Computed values

Calculations on the reaction Si-O + H2O → Si-OH + H-O of one molecule with one Si-O bond in Si40O40N18C10H14 model of amorphous SiOCN with 11 at.% hydrogen (at a typical Si–O–Si linkage of 120°, breaking bond 1.62 Å, target Si bonded to 3 O and 1 N, leaving O to 2 Si) with PBE0-D3(BJ) on r²SCAN+rVV10 geometries (remark: the glass is a bond-switching model; the attacked bond doesn't fully break) yield a calculated gap of the cell at Γ (at the transition state) of 6.60 eV and a calculated gap of the cell at Γ (in the product) of 6.62 eV.
Calculations on SiCH2CHCH2 on the mixed cobalt/silicon-terminated CoSi2 (110) surface with RPBE//rev-vdW-DF2 (remark: the same calculation in rev-vdW-DF2 missed its lab check) yield a formation energy (against CH4(g), SiH4(g) and H2(g)) of 2.80 eV.
With r²SCAN-D4//ωB97X-D3(BJ), we obtain for the gas-phase dissociative ionization e⁻ + AlH2(OMe) → AlH(OMe) + H⁺ + 2 e⁻ (remark: not checked against measurements) a thermochemical threshold energy at 0 K of 17.00 eV.
Calculations on a vacancy of Al in alpha-Al2O3 [R-3c] (in its lowest form at each charge) with HSE06 (remark: the supercell may bias an open shell's anisotropy; not checked against measurements) yield a slope of the formation energy with tensile biaxial strain in the (001) plane (charge -1, Fermi level at the valence band top) of -155 meV/%, a slope of the formation energy with tensile strain under uniaxial stress along [100] (charge -1, Fermi level at the valence band top, minimum over orientations) of -68 meV/% and a slope of the formation energy with tensile strain under uniaxial stress along [100] (charge -1, Fermi level at the valence band top, maximum over orientations) of -40 meV/%.
Calculations on GaN, layered hexagonal, buckling suppressed by constraint, cation-site dopants Mg (4.17%) and Zr (4.17%) (zero pressure, one Ga44Mg2Zr2N48 SQS) with r²SCAN+rVV10 (remark: not checked against measurements) yield an energy relative to the wurtzite phase of 414.6 meV per formula unit.
With optB88-vdW//rev-vdW-DF2, we obtain for the reaction Ni(dmap)2(g) + SiHCl3(g) + H2(g) → NiSi(s) + CH3N(CH3)CH2C(CH3)O(g) + CH3CHCH2(g) + CH3NCH2(g) + 3 HCl(g) + H2O(g) (dmap: 1-dimethylamino-2-propoxide) (remark: this method missed its lab check, putting depositions too far uphill) an electronic reaction energy of 3.10 eV, a reaction free energy with each gas at 1 bar (200 °C) of -0.72 eV, a reaction free energy with each gas at 1 bar (300 °C) of -1.45 eV and a reaction free energy with each gas at 1 bar (400 °C) of -2.17 eV.
Calculations on a 5-layer stack of WSe2 in AbA BcB CaC AbA BaB stacking (stacking listed bottom to top, anions in uppercase) with HSE06 on r²SCAN+rVV10 geometries (remark: not checked against measurements) yield a conduction band minimum relative to the vacuum above (at 0.53 of the way from Γ to K) of -3.656 eV, a share of the conduction band minimum on layer 1 from the bottom of 22 %, a share of the conduction band minimum on layer 2 from the bottom of 36 %, a share of the conduction band minimum on layer 3 from the bottom of 26 %, a share of the conduction band minimum on layer 4 from the bottom of 12 % and a share of the conduction band minimum on layer 5 from the bottom of 4 %.
Calculations on the gas-phase oxidative addition Pt(CH3)2(cod) + H2 → PtH2(CH3)2(cod) (cod: 1,5-cyclooctadiene) with ωB97X-D3(BJ) yield an activation entropy at 298 K and 1 bar (from separated reactants, singlet path) of -127.7 J/(mol K) and a zero-point contribution to the activation enthalpy (from separated reactants, singlet path) of 15.0 kJ/mol.